At the HSE06 level, trigonal NiGeSbO₆ (P-31c, No. 163) shows a largest absolute integrated magnetization in any Ni atomic sphere of 1.78 μB and a largest absolute integrated magnetization in any O atomic sphere of 0.42 μB.

According to HSE06, DyTlPo2 (R-3m) (remark: 4f levels left out) has a calculated band gap of 0.8 eV.

According to HSE06, triclinic Co₂TlNaCl₈ (P-1, No. 2) has a calculated band gap of 2.3 eV.

At the r2SCAN shifted to the HSE06 gap level, monoclinic CaU₂Si₂O₁₀(OH)₂·5H₂O (P2₁, No. 4) shows a refractive index for 589 nm light polarised at an angle of 4° to the a-axis of 1.69, a refractive index at 589 nm for light polarized along b of 1.70 and a refractive index at 589 nm nearly normal to the ab plane of 1.75.

According to r2SCAN, orthorhombic PdCu₂Te₄ (Imma, No. 74) has a per-atom electron population of the occupied Te(5p) states of 4.3 and a Te 5p-band center vs. EF (occupied states) of -3.20 eV.

At the r2SCAN+rVV10 level, tetragonal Ti₃Ac₂Tl₂O₁₀ (I4/mmm, No. 139) shows an effective mass of electrons of 0.68 m0.

According to r2SCAN, tetragonal Au₆BaSi₂ (P4/mmm, No. 123) has a Ba 5d partial density of states at the Fermi level per eV per Ba atom of 0.38, an Au 5d partial density of states at the Fermi level per eV per Au atom of 0.056 and a Si 3p partial density of states at the Fermi level per eV per Si atom of 0.28.

According to r2SCAN, ScPt2In (Fm-3m) (remark: metallic, and in good metals electrons carry most of the heat) has a K/μ of 5.75, a longitudinal acoustic velocity of 3.87 km s⁻¹, a shear sound velocity of 1.45 km s⁻¹, an average sound speed v_avg of 1.65 km s⁻¹, a Debye temp. of 189 K and an amorphous limit of the lattice thermal conductivity of 0.56 W m-1 K-1.

At the r2SCAN level, tetragonal AlMn₅V₄ (P4/mmm, No. 123) shows a reflectance at 450 nm of 47 %, a reflectance at 550 nm of 47 %, a reflectance at 633 nm of 48 % and a reflectance at 650 nm of 49 %.

According to r2SCAN+rVV10, Sc5Bi4 (I4/m) has an average volume per atom of 29 A^3/atom.

At the r2SCAN+rVV10 level, orthorhombic ThAgRbS₃ (Cmcm, No. 63) shows an energy above the ground-state hull of 0.0 meV per atom, an energy of cohesion of 4.90 eV atom⁻¹, a crystal density of 5.39 g/cc and a heat of formation with spin-orbit effects included of -1.634 eV atom⁻¹.

According to r2SCAN+rVV10, rhombohedral PbRb₆Cl₈ (R-3, No. 148) has an energy above the ground-state hull of 27 meV per atom, an energy of cohesion of 3.34 eV atom⁻¹, a crystal density of 3.33 g/cc and a heat of formation with spin-orbit effects included of -2.085 eV atom⁻¹.

According to r2SCAN+rVV10, rhombohedral SnCdAg₂Br₆ (R3, No. 146) has a per-atom electron population of the occupied Ag(4d) states of 9.9, an occupied Ag 4d band centre relative to the VBM of -2.41 eV, a per-atom electron population of the occupied Cd(4d) states of 10, an occupied Cd 4d band centre relative to the VBM of -8.27 eV, a per-atom electron population of the occupied Sn(5s) states of 2.0 and an occupied Sn 5s band centre relative to the VBM of -5.22 eV.

At the r2SCAN level, hexagonal Zn₃Rh₂Sr (P6/mmm, No. 191) shows a real permittivity ε′ at 633 nm of -2.2 and an imaginary dielectric function ε2(633 nm) of 13.

At the r2SCAN+rVV10 level, rhombohedral ScAc₃Rb₄S₈ (R-3m, No. 166) shows an average QTAIM charge of Rb of 0.80 e, an average QTAIM charge of Sc of 1.92 e, an average QTAIM charge of Ac of 2.05 e and an average QTAIM charge of S of -1.41 e.

At the r2SCAN level, monoclinic Al₃Au₃Ca (P2₁/m, No. 11) shows a resistivity–mean free path product along the worst axis of 22.7 ×10⁻¹⁶ Ω m².

At the r2SCAN level, tetragonal Al₃Ni₁₂Nb (P4/mmm, No. 123) shows an average QTAIM charge of Nb of 1.28 e, an average QTAIM charge of Ni of -0.61 e and an average QTAIM charge of Al of 2.01 e.

According to r2SCAN+rVV10, rhombohedral BiNa₃Cl₆ (R-3, No. 148) has a Vzz(Bi) of -5.85 ×10²¹ V/m², a Bi-site field-gradient asymmetry parameter of 0.00, an abs(CQ) for Bi of 59.7 MHz, a highest pure quadrupole resonance frequency of bismuth of 9.95 MHz, a Vzz(Cl) of 9.16 ×10²¹ V/m² and a Cl-site field-gradient asymmetry parameter of 0.10.

According to r2SCAN+rVV10, monoclinic PtLa₄PS₂ (P2/m, No. 10) has a Vzz(P) of 0.69 ×10²¹ V/m² and a P-site field-gradient asymmetry parameter of 0.34.

According to r2SCAN, Ca2Ag3Ga4Al (P-4m2) has an interband ε2 at 0.5 eV of 84, an interband ε2 at 0.75 eV of 48, an interband ε2 at 1 eV of 23, an interband ε2 at 1.25 eV of 15, an interband ε2 at 1.5 eV of 13 and an interband ε2 at 2 eV of 9.5.

According to r2SCAN, orthorhombic AuPdMg (Cmcm, No. 63) has a C11 of 149 GPa, a C12 of 99.8 GPa, a C13 of 96.6 GPa, a C22 of 158 GPa, a C23 of 102 GPa and a C33 of 171 GPa.

According to r2SCAN+rVV10, monoclinic KSeBr₃ (P2₁/m, No. 11) has a m*_DOS (electrons) of 5.4 m0, an effective DOS Nc (T = 300 K) of 3.2e+20 cm⁻³, a splitting between the lowest and second-lowest conduction bands of 0.02 eV, a hole effective mass mh* of 3.4 m0, a valence-band density-of-states effective mass of 4.8 m0 and an effective density of states in the valence band at room temperature of 2.7e+20 cm⁻³.

According to r2SCAN, orthorhombic Pd₄ZrSc₂Ge₄ (Immm, No. 71) has a compression modulus of 142 GPa.

According to r2SCAN+rVV10 shifted to the HSE06 gap, rhombohedral AcSAt (R-3m, No. 166) has a long-wavelength index of refraction of 2.21, an ε_inf of 4.86, a 589 nm refractive index of 2.30, a long-wavelength birefringence of 0.021, a double refraction for 589 nm light of 0.025 and an Abbe value of 18.